Task: estimate the PBEsol+DMFT result for LaPdSi (I41md).
Answer: maximum long-time d-shell magnetic moment in the paramagnetic phase 0.012 Bohr magnetons, maximum short-time (τ = 0) d-shell moment 0.754 Bohr magnetons and quasi-particle mass in units of the bare band mass 1.007